r2SCAN with HSE06's shift run on amorphous Hf67Si27Ti6 oxide (remark: a learned potential made the glass) finished: calculated Eg (Tauc) = 4.61 eV, n (λ = 633 nm) = 1.944
r2SCAN with HSE06's shift run on amorphous Hf0.62Zr0.17La0.13Y0.08O1.263N0.421 (remark: a learned potential made the glass) finished: calculated Eg (Tauc) = 3.59 eV, n (λ = 633 nm) = 2.287
r2SCAN with HSE06's shift run on amorphous Ga19Ge28Se53 (remark: a learned potential made the glass; this method failed a lab check: Tauc gap, between like materials) finished: calculated Eg (Tauc) = 1.13 eV
r2SCAN with HSE06's shift run on amorphous Al56La37Zr7 oxide (remark: a learned potential made the glass) finished: calculated Eg (Tauc) = 5.65 eV, n (λ = 633 nm) = 1.867
r2SCAN with HSE06's shift run on amorphous Si72Na12B8P8 oxide (remark: a learned potential made the glass) finished: calculated Eg (Tauc) = 7.02 eV, n (λ = 633 nm) = 1.468
r2SCAN with HSE06's shift run on amorphous 45.6ZrO2·37.4TiO2·17La2O3 (remark: a learned potential made the glass) finished: calculated Eg (Tauc) = 4.49 eV, n (λ = 633 nm) = 2.184
r2SCAN with HSE06's shift run on amorphous Al53Ge47 oxide (remark: a learned potential made the glass) finished: calculated Eg (Tauc) = 4.53 eV, n (λ = 633 nm) = 1.716
r2SCAN with HSE06's shift run on amorphous Si0.58B0.42O0.768N0.681 (remark: a learned potential made the glass) finished: calculated Eg (Tauc) = 5.11 eV, n (λ = 633 nm) = 1.684